compound, space group, system, theory, remark, result
tetragonal Rb2KTcO4, I-4, -, PBEsol, -, effective mass of electrons 1.55 m_0
monoclinic Mo4S2Se5Te, Pm, "neutral antisite Te on the Mo sublattice (next to 2 S, 3 Se and 1 Te), 24-atom host supercell", r2SCAN+D3(BJ), -, average displacement of first-nearest-neighbor atoms away from the defect site 0.220 angstrom; greatest distance moved by any host atom 0.362 angstrom
tetragonal magnesium boron nitride(1 1 0), P4/mmm, 10.9 Å slab, PBEsol, -, surface energy σ 0.80 J/m²
Ba2GaSn6, Fm-3m, "Ge substituting for Ga, 1 in 4", r²SCAN, "doubtful: the k-mesh, or the interpolation on it, may be too coarse", average bond length at the dopant site (6 nearest neighbors) 3.014 angstrom; per-atom volume change ΔV/V_0 -0.326 %
rhombohedral InNiO3, R3c, "Co at the Ni position, 1/8 substitution", PBEsol, "doubtful: the moment doesn't fit the electron count, so bands are partly filled on this k-mesh", calculated highest occupied to lowest unoccupied eigenvalue gap 0.000 eV
cubic RhNiAuIn, F-43m, "Cd at the Au position, 1/8 substitution", r²SCAN, -, substitution energy E_sub -0.35 eV
trigonal Al4P3As(11-20), P3m1, 5.8 Å slab, MS-PBEl, doubtful: it includes the strain energy of another functional's geometry, surface energy σ 0.85 J/m²
triclinic CrPSe4, P-1, "neutral Se vacancy (site 2 of 4), 36-atom supercell, elemental reference states", MACE-MPA-0 (machine-learned potential), doubtful: it includes the strain energy of another functional's geometry, defect formation enthalpy ΔH_f 0.83 eV
monoclinic RbSbO2, C2/c, -, HSE06, -, formation energy per atom -1.48 eV atom⁻¹
PdNi2Ge2Si, P4mm, -, LDA, -, N(E) within ~0.4 eV of E_F 0.454 states/eV per atom
HfZr6In, P-6m2, "Ta substituting for Zr (site 1 of 2), 5.56% Ta", r²SCAN, -, lattice constant a 6.374 angstrom; lattice constant c 5.145 angstrom; average bond length at the dopant site (12 nearest neighbors) 3.136 angstrom; per-atom volume change ΔV/V_0 -1.125 %
orthorhombic MgPb2SSe2(0 1 0), Imm2, 5.9 Å slab, HISS, -, IP 4.87 eV
triclinic Cd8S4SeTe3, P1, -, HSE06, -, calculated maximum gap around the Fermi energy 1.057 eV; calculated highest occupied to lowest unoccupied eigenvalue gap 1.057 eV
ZrAuGe2, C2/m, "Hg substituting for Au, 1 in 8", SevenNet-l3i5 (machine-learned potential), -, substitution energy E_sub 0.84 eV
tetragonal La4AgAl, P4/mmm, -, WC, -, N(E) within ~0.2 eV of E_F 1.212 states/eV per atom
monoclinic Na2LaSbS4, P2/m, -, LDA, -, directional harmonic mean hole mass ⟨1/m_h*⟩⁻¹ 0.417 m_0